First-principles data

| Compound | Space group | System | Functional | Remark | Result |
|---|---|---|---|---|---|
| (0001)-oriented ilmenite ZnSnO$_3$ surface | - | 18.7 Å slab | HSE06@PBE | - | VBM depth below vacuum 8.19 eV |
| Cd2ZnTe3 | P1 | - | DFT (r2SCAN) | - | calculated maximum gap around the Fermi energy 1.185 eV; calculated electronic gap between occupied and empty levels 1.185 eV |
| (110)-oriented ordered Ba$_{0.5}$Sr$_{0.5}$ surface | I4$_1$/amd | 10.1 Å slab | WC | - | calculated E$_g$ 0.00 eV |
| (100)-oriented TlHfS$_2$F surface | P2$_1$/m | 15.0 Å slab | DFT (PBEsol) | - | calculated direct band gap 1.254 eV |
| fluorite-type PtSn$_2$ | - | substitutional tantalum impurity at the tin site (Ta$_{\mathrm{Sn}}$), 1 in every 16 substituted | DFT (r2SCAN) | doubtful | substitutional energy 0.30 eV |
| α′-Ag$_3$In | Pm$\bar{3}$m | substitutional platinum impurity at the indium site (Pt$_{\mathrm{In}}$), 1 in every 8 substituted | hybrid DFT (HSE06) | doubtful | substitutional energy 0.00 eV |
| 2H-barium nickel trioxide | - | silicon on the oxygen site (Si(O)), 1 in 18 | MS-PBEl | doubtful: it includes the strain energy of another functional's geometry | substitutional energy 1.21 eV |
| (110)-oriented TaPd$_2$Cu surface | P4/mmm | 8.0 Å slab | rev-vdW-DF2 | - | E$_{vac}$ − E$_F$ 4.76 eV |
| Dion–Jacobson phase CsSr$_2$Nb$_3$O$_{10}$ | - | substitutional molybdenum impurity at the niobium site (Mo$_{\mathrm{Nb}}$) (6-fold site), 1 in every 6 substituted | DFT-LDA | - | calculated maximum gap around the Fermi energy 0.677 eV; calculated electronic gap between occupied and empty levels 0.000 eV |
| (010)-oriented Pd$_4$CuSn surface | C2/m | 8.6 Å slab | SOGGA | - | density of states within about 0.2 eV of the Fermi energy 0.466 states/eV per atom |
| CaMnF$_6$ | R$\bar{3}$ | substitutional tin impurity at the calcium site (Sn$_{\mathrm{Ca}}$), 1 in every 4 substituted | DFT-LDA | - | total magnetization of the cell 14 μ_B; highest spin magnetic moment among all atomic sites 3.242 μ_B |
| Ni | Fm-3m | Mg substituting for Ni, 1 in 27 | BEEF-vdW | - | substitutional energy -0.20 eV |